Calculated properties

Q: What does r2SCAN + Boltzmann transport with a constant relaxation time give for CaIn [I4/mmm] (r2SCAN structure) (remark: this method missed its lab check on Hall coefficients for a constant mean free path; a component's sign depends on the scattering that is assumed; so anisotropic that a polycrystal's value can lie far from the mean)?
A: The low-field Hall coefficient R_0 for H ∥ a at T = 295 K is 0.823 ×10⁻¹⁰ m³/C, the low-field ordinary Hall coefficient R_H at 295 K for B ∥ c is -0.630 ×10⁻¹⁰ m³/C and the direction-averaged initial slope dρ_H/dB of the ordinary Hall resistivity at 295 K (negative if electron-like) is 0.339 ×10⁻¹⁰ m³/C.